Simulation summary

Within r2SCAN, an O atom (bonded to 1 In, 1 Ga and 2 Zn at 1.84 to 2.14 Å) in amorphous InGaZnO4 (defect-free, quenched sample 6) (remark: such values missed their lab check; a learned potential made the glass; the sign means little, as η is near 1) is found to have a ¹⁷O C_Q of 2.39 MHz and an EFG asymmetry parameter η of 0.94.
A Y atom (in Cl3H2HfO2Y; bonded to 2 O, and to 4 O of the surface) of the adsorbed product of the step Y-O-H* + HfCl4 → Y-O-HfCl3* + HCl (earlier: YCp3 binds at O-H and loses Cp as CpH, then H2O replaces the grafted group's Cp with OH, releasing CpH (twice)) on α-cristobalite SiO2(101) slab with single (Q3) silanols at a coverage of 4.9 nm⁻² (θ = 0.61 nm⁻²) was studied in r²SCAN ΔSCF on r²SCAN+rVV10 geometries (remark: its lab check passed, but had no case like this; one OH had gained or lost an atom beforehand, which the equation doesn't show; its calibration, in a metal, may not carry over; the product may have lower forms; less sure for a transition metal in a compound), where its Y 3d5/2 BE (vs. E_vac of the adsorbate-free surface, one-point calibration to experiment) equals 163.51 eV.